With r2SCAN+U, we obtain for Mg35Mn4GeO40 (Cm) a modulus of elasticity in shear of 115 GPa and an elastic modulus (E) of 278 GPa.
With DFT (r2SCAN), we obtain for a TaNb11Si11B(203) slab (P1) a surface energy σ of 1.51 J m-2.
With DFT (r2SCAN), we obtain for Fe6GeAs (P-6m2) a mass per unit volume of 8.03 g/cc, a formation energy with respect to competing phases of 47 meV per atom, a crystal binding energy relative to isolated atoms of 4.37 eV/atom and a DOS at E_F of 0.55 per eV per atom.
With DFT (r2SCAN), we obtain for Sc2NF (P6_3/mmc) a bulk modulus K of 113 GPa.
With DFT (r2SCAN), we obtain for Ni3Ga3Sn (P-3m1) a mass per unit volume of 8.03 g/cc, a crystal binding energy relative to isolated atoms of 3.97 eV/atom and a DOS at E_F of 0.414 per eV per atom.
With r2SCAN+rVV10, we obtain for RbNbTe2 (P6_3/mmc) a bulk modulus K of 49 GPa.
Calculations on Sr2ZrGeO6 (I4/m) with PBE0 yield a total magnetic moment per atom of 0.00 Bohr magnetons per atom.
With DFT (r2SCAN), we obtain for Rb4Nb4SbO6(B2O5)3(BO3) (P1) an average volume per atom of 14.3 Å³/atom.